Task: estimate the WC result for gamma-HMnO2 in P21/c, no. 14.
Answer: net magnetization 0.0 μ_B/atom

Task: estimate the LAK result for orthorhombic tungsten trisulphide in Cmce, no. 64 (remark: doubtful: it includes the strain energy of another functional's geometry).
Answer: E_f -0.4 eV per atom

Task: estimate the GFN1-xTB (tight binding) result for rhombohedral GeSi6C7 in R3m, no. 160.
Answer: average electron effective mass 0.69 m_0

Task: estimate the MEAM (force field) result for NiCu3 in R-3m (-2% biaxial strain in the (0001) plane).
Answer: energy relative to the unstrained structure 10.00 meV atom⁻¹ and average in-plane normal stress (+ tensile, − compressive) -7.368 GPa